First-principles data

* CsPuVCl6 (space group P312): r2SCAN+U+rVV10 formation energy -2.10 eV atom⁻¹
* Au$_{2}$Cs$_{2}$Te$_{4}$Zr (space group C222, No. 21): HSE calculated minimum vertical gap between the valence and conduction bands 2.19 eV, calculated E$_{g}$^SOC 1.85 eV, calculated smallest same-k valence-to-conduction gap with SOC 2.13 eV
* CsLiO$_{4}$Y$_{2}$ (space group Cmcm, No. 63): r²SCAN minimum Li–O interatomic distance 1.95 Å, minimum Y–O interatomic distance 2.23 Å, minimum Cs–O interatomic distance 3.03 Å
* HfNbAg (space group P4/nmm): r²SCAN atomic volume 18.9 Å³/atom